* K$_{2}$Cs$_{2}$SSe (P4mm, No. 99): DFT (r2SCAN) median optical excitation energy 5.697 eV